ruthenium monoaluminide (Pm-3m, #221), random distribution of Sn on the Al sublattice, c = 6.1/100 per lattice site, or 12% relative to Al sites only, static ions, directional average by LDA + Kubo-Greenwood on PBEsol geometries (remark: the extrapolation to zero broadening is over 20% unsure) → electrical resistivity in the T → 0 limit 1.9 μΩ·cm, specific residual resistivity of the defects ρ_0/c 0.31 μΩ cm per % of sites
Cu (Fm-3m), randomly placed Ru atoms on Cu sites, 12.0 per 100 lattice sites, atoms at rest, averaged over directions by r2SCAN + Kubo-Greenwood on PBEsol geometries → electrical resistivity in the T → 0 limit 110 μΩ·cm, specific residual resistivity of the defects ρ_0/c 9.2 μΩ cm per % of sites
cobalt disilicide (Fm-3m, #225), random distribution of Ag on the Co sublattice, c = 2.9/100 per lattice site, or 9% relative to Co sites only, static ions, directional average by r2SCAN + Kubo-Greenwood on PBEsol geometries (remark: the extrapolation to zero broadening is over 20% unsure) → electrical resistivity in the T → 0 limit 9.7 μΩ·cm, specific residual resistivity of the defects ρ_0/c 3.3 μΩ cm per % of sites
Ru60W15C25 (amorphous), quenched from the melt, no thermal motion by r2SCAN + Kubo-Greenwood on PBEsol geometries (remark: this method missed its lab check on glasses; some light atoms bonded to each other; a learned potential made the glass) → residual (temperature-independent) part of the resistivity 136 μΩ·cm
Ru30W45N25 (amorphous), quenched from the melt, no thermal motion by PBEsol + Kubo-Greenwood (remark: the same calculation in r2SCAN missed its lab check on glasses; a learned potential made the glass) → residual (temperature-independent) part of the resistivity 168 μΩ·cm
Ru (P63/mmc), randomly placed Ge atoms on Ru sites, 12.0 per 100 lattice sites, atoms at rest, averaged over directions by r2SCAN + Kubo-Greenwood on PBEsol geometries → electrical resistivity in the T → 0 limit 78.3 μΩ·cm, specific residual resistivity of the defects ρ_0/c 6.5 μΩ cm per % of sites
scandium trialuminide (Pm-3m, #221), random distribution of Ge on the Al sublattice, c = 5.8/100 per lattice site, or 8% relative to Al sites only, static ions, directional average by r2SCAN + Kubo-Greenwood on PBEsol geometries → electrical resistivity in the T → 0 limit 13.4 μΩ·cm, specific residual resistivity of the defects ρ_0/c 2.3 μΩ cm per % of sites
Ni2Si (Pnma), randomly placed F atoms on Ni sites, 6.2 per 100 lattice sites, or 9% of the Ni sites, atoms at rest, averaged over directions by PBEsol + Kubo-Greenwood (remark: many defects may have changed form on relaxing) → electrical resistivity in the T → 0 limit 117 μΩ·cm, specific residual resistivity of the defects ρ_0/c 19 μΩ cm per % of sites
metallic rhodium (Fm-3m, #225), random distribution of Nb on the Rh sublattice, N_defects/N_sites = 2.9/100, static ions, directional average by LDA + Kubo-Greenwood on PBEsol geometries → electrical resistivity in the T → 0 limit 7.4 μΩ·cm, specific residual resistivity of the defects ρ_0/c 2.6 μΩ cm per % of sites
iridium (Fm-3m, #225), vanadium atoms randomly occupying iridium lattice sites, N_defects/N_sites = 12.0/100, static ions, directional average by LDA + Kubo-Greenwood on PBEsol geometries (remark: spin-orbit coupling, which is left out, would probably raise it) → electrical resistivity in the T → 0 limit 28.1 μΩ·cm, specific residual resistivity of the defects ρ_0/c 2.3 μΩ cm per % of sites
Ru2Al3 (I4/mmm, #139), anti-site disordering, LRO parameter S = 0.50 (S = 1 ordered, S = 0 random), ferromagnetic starting moments, static lattice, direction-averaged, two-current model with spin channels in parallel by PBEsol + Kubo-Greenwood (remark: not checked against measurements; spin mixing could raise it; a cell changed shape, which a film might not allow; relaxed without spin) → electrical resistivity in the T → 0 limit 238 μΩ·cm
W36Si54C10 (amorphous), quenched from the melt, no thermal motion by r2SCAN + Kubo-Greenwood on PBEsol geometries (remark: this method missed its lab check on glasses; glasses richer in Si come out far too low; a learned potential made the glass) → residual (temperature-independent) part of the resistivity 257 μΩ·cm
yttrium monosilicide (Cmcm, #63), anti-site disordering, direction-averaged, atomic motion neglected, long-range order 0.75, ordered limit 1, random limit 0 by r2SCAN + Kubo-Greenwood on PBEsol geometries (remark: not checked against measurements; the lattice partly rebuilt itself on relaxing; a cell changed shape, which a film might not allow) → electrical resistivity in the T → 0 limit 235 μΩ·cm
dicobalt silicide (Pnma, #62), random distribution of Si on the Co sublattice, 6.2 defects per 100 total sites or 9% of Co sites, initial moments parallel, no phonons, isotropic average, spin-up and spin-down conductivities summed by r2SCAN + Kubo-Greenwood on PBEsol geometries (remark: may be somewhat high, as the method gives the perfect crystal a resistivity too; spin mixing could raise it; the host has few or slow carriers, so it may be off severalfold; any ferromagnetism of this host is weak, and may not be real; this functional tends to overestimate metals' moments) → electrical resistivity in the T → 0 limit 173 μΩ·cm, specific residual resistivity of the defects ρ_0/c 28 μΩ cm per % of sites
tantalum metal (Im-3m, #229), random distribution of Hf on the Ta sublattice, N_defects/N_sites = 3.0/100, static ions, directional average by r2SCAN + Kubo-Greenwood on PBEsol geometries → electrical resistivity in the T → 0 limit 3.0 μΩ·cm, specific residual resistivity of the defects ρ_0/c 1.0 μΩ cm per % of sites
molybdenum (Im-3m, #229), random distribution of Mg on the Mo sublattice, N_defects/N_sites = 3.0/100, static ions, directional average by r2SCAN + Kubo-Greenwood on PBEsol geometries → electrical resistivity in the T → 0 limit 16.4 μΩ·cm, specific residual resistivity of the defects ρ_0/c 5.5 μΩ cm per % of sites